Simulation summary

- ZrMnSn [Pnma]: r²SCAN maximum atomic magnetic moment μ_max 3.76 Bohr magnetons, saturation magnetisation μ_0M_s 0.00 T, absolute spin polarisation at the Fermi level 0.00 %, energy change from FM to the most stable non-FM ordering -35 meV per magnetic atom
- LiV(PO4)F [P-1]: r2SCAN+U (remark: the magnetic order is undecided) maximum atomic magnetic moment μ_max 1.56 Bohr magnetons, saturation magnetisation μ_0M_s 0.27 T, energy change from FM to the most stable non-FM ordering 0.0 meV per magnetic atom
- Ni2HfZrS6 [P3m1]: r2SCAN+rVV10 maximum atomic magnetic moment μ_max 1.06 Bohr magnetons, saturation magnetisation μ_0M_s 0.03 T, absolute spin polarisation at the Fermi level 7 %
- hexagonal Ce2O3: r2SCAN+U maximum atomic magnetic moment μ_max 0.92 Bohr magnetons, saturation magnetisation μ_0M_s 0.00 T, energy change from FM to the most stable non-FM ordering -2 meV per magnetic atom
- SrCuCoF7 [C2/c]: r2SCAN+U maximum atomic magnetic moment μ_max 3.00 Bohr magnetons, saturation magnetisation μ_0M_s 0.00 T, energy change from FM to the most stable non-FM ordering -30 meV per magnetic atom
- CuTi2Te4 [Fd-3m]: r²SCAN maximum atomic magnetic moment μ_max 0.58 Bohr magnetons, saturation magnetisation μ_0M_s 0.07 T, absolute spin polarisation at the Fermi level 87 %, energy change from FM to the most stable non-FM ordering 13 meV per magnetic atom
- UNb3 [P21/m]: r²SCAN (remark: the magnetic order is undecided) maximum atomic magnetic moment μ_max 0.37 Bohr magnetons, saturation magnetisation μ_0M_s 0.03 T, absolute spin polarisation at the Fermi level 3 %, energy change from FM to the most stable non-FM ordering 0.0 meV per magnetic atom
- Sr2HfZn [P4/mmm]: r²SCAN maximum atomic magnetic moment μ_max 0.02 Bohr magnetons, saturation magnetisation μ_0M_s 0.01 T, absolute spin polarisation at the Fermi level 13 %
- V2OS3 [P-6m2]: r2SCAN+rVV10 (remark: the magnetic order is undecided) maximum atomic magnetic moment μ_max 1.10 Bohr magnetons, saturation magnetisation μ_0M_s 0.13 T, absolute spin polarisation at the Fermi level 68 %, energy change from FM to the most stable non-FM ordering -1 meV per magnetic atom
- Fe3Pt4Cu [P4/mmm]: r²SCAN maximum atomic magnetic moment μ_max 3.45 Bohr magnetons, saturation magnetisation μ_0M_s 1.19 T, absolute spin polarisation at the Fermi level 48 %, energy change from FM to the most stable non-FM ordering 9 meV per magnetic atom
- Sr3TaO5 [P-3]: r²SCAN maximum atomic magnetic moment μ_max 0.06 Bohr magnetons, saturation magnetisation μ_0M_s 0.01 T, absolute spin polarisation at the Fermi level 7 %
- Y4B3 [Pmm2]: r²SCAN (remark: the magnetic order is undecided) maximum atomic magnetic moment μ_max 0.45 Bohr magnetons, saturation magnetisation μ_0M_s 0.13 T, absolute spin polarisation at the Fermi level 0.00 %, energy change from FM to the most stable non-FM ordering 0.0 meV per magnetic atom
- MnAl2VSe5 [P3m1]: r²SCAN maximum atomic magnetic moment μ_max 4.35 Bohr magnetons, saturation magnetisation μ_0M_s 0.00 T, energy change from FM to the most stable non-FM ordering -38.4 meV per magnetic atom
- FeIn2SiSe6 [P21212]: r2SCAN+rVV10 (remark: the magnetic order is undecided) maximum atomic magnetic moment μ_max 3.33 Bohr magnetons, saturation magnetisation μ_0M_s 0.00 T, energy change from FM to the most stable non-FM ordering -10 meV per magnetic atom
- CaRu2O5 [Pbam]: r²SCAN maximum atomic magnetic moment μ_max 1.00 Bohr magnetons, saturation magnetisation μ_0M_s 0.00 T, energy change from FM to the most stable non-FM ordering -67 meV per magnetic atom
- CoNi3Ge2 [P21/m]: r²SCAN maximum atomic magnetic moment μ_max 0.69 Bohr magnetons, saturation magnetisation μ_0M_s 0.00 T, absolute spin polarisation at the Fermi level 0.00 %, energy change from FM to the most stable non-FM ordering -10 meV per magnetic atom
- SrLaMo [P4/nmm]: r²SCAN (remark: the magnetic order is undecided) maximum atomic magnetic moment μ_max 0.24 Bohr magnetons, saturation magnetisation μ_0M_s 0.01 T, absolute spin polarisation at the Fermi level 6 %, energy change from FM to the most stable non-FM ordering 0.0 meV per magnetic atom
- Ti2TcO6 [Pbcn]: r²SCAN maximum atomic magnetic moment μ_max 1.62 Bohr magnetons, saturation magnetisation μ_0M_s 0.00 T, energy change from FM to the most stable non-FM ordering -37 meV per magnetic atom
- Mg2FeInMo2O8 [Imm2]: r2SCAN+U maximum atomic magnetic moment μ_max 3.78 Bohr magnetons, saturation magnetisation μ_0M_s 0.00 T, energy change from FM to the most stable non-FM ordering -191.7 meV per magnetic atom
- NiTiSiO5 [P21/m]: r2SCAN+U (remark: the magnetic order is undecided) maximum atomic magnetic moment μ_max 1.71 Bohr magnetons, saturation magnetisation μ_0M_s 0.25 T, energy change from FM to the most stable non-FM ordering 0.0 meV per magnetic atom
- Mn2Co3 [R-3m]: r²SCAN maximum atomic magnetic moment μ_max 3.41 Bohr magnetons, saturation magnetisation μ_0M_s 2.43 T, absolute spin polarisation at the Fermi level 42 %, energy change from FM to the most stable non-FM ordering 21 meV per magnetic atom
- Mg9CoPd2Au6 [P-31m]: r²SCAN maximum atomic magnetic moment μ_max 1.81 Bohr magnetons, saturation magnetisation μ_0M_s 0.07 T, absolute spin polarisation at the Fermi level 1 %, energy change from FM to the most stable non-FM ordering 16 meV per magnetic atom
- Ba5Ti2Tc2O13 [Cmcm]: r²SCAN maximum atomic magnetic moment μ_max 1.58 Bohr magnetons, saturation magnetisation μ_0M_s 0.00 T, energy change from FM to the most stable non-FM ordering -87 meV per magnetic atom
- MnFeSe2I [P21/m]: r2SCAN+rVV10 maximum atomic magnetic moment μ_max 4.19 Bohr magnetons, saturation magnetisation μ_0M_s 0.00 T, energy change from FM to the most stable non-FM ordering -242 meV per magnetic atom
- FeV3S4Cl4 [Cc]: r2SCAN+D4 maximum atomic magnetic moment μ_max 3.48 Bohr magnetons, saturation magnetisation μ_0M_s 0.05 T
- Ba2Fe3O6(O2) [I222]: HSE06 maximum atomic magnetic moment μ_max 3.72 Bohr magnetons, saturation magnetisation μ_0M_s 0.00 T, energy change from FM to the most stable non-FM ordering -328 meV per magnetic atom
- HfFeSi3 [Cmmm]: r²SCAN maximum atomic magnetic moment μ_max 0.74 Bohr magnetons, saturation magnetisation μ_0M_s 0.00 T, absolute spin polarisation at the Fermi level 0.00 %, energy change from FM to the most stable non-FM ordering -27 meV per magnetic atom
- NiFeSe4 [P2/m]: r²SCAN maximum atomic magnetic moment μ_max 1.13 Bohr magnetons, saturation magnetisation μ_0M_s 0.00 T, energy change from FM to the most stable non-FM ordering -90 meV per magnetic atom
- MnFe2Pd [Pmma]: r²SCAN maximum atomic magnetic moment μ_max 4.06 Bohr magnetons, saturation magnetisation μ_0M_s 2.18 T, absolute spin polarisation at the Fermi level 45 %, energy change from FM to the most stable non-FM ordering 7 meV per magnetic atom
- OsV2O6 [P-421m]: r²SCAN maximum atomic magnetic moment μ_max 1.01 Bohr magnetons, saturation magnetisation μ_0M_s 0.26 T, absolute spin polarisation at the Fermi level 79 %, energy change from FM to the most stable non-FM ordering -75 meV per magnetic atom
- LiCuMn3Se4 [P3m1]: r²SCAN maximum atomic magnetic moment μ_max 4.25 Bohr magnetons, saturation magnetisation μ_0M_s 0.00 T, energy change from FM to the most stable non-FM ordering -123 meV per magnetic atom
- Cu2Co3O5 [P3m1]: r2SCAN+U maximum atomic magnetic moment μ_max 2.33 Bohr magnetons, saturation magnetisation μ_0M_s 0.00 T, energy change from FM to the most stable non-FM ordering -129 meV per magnetic atom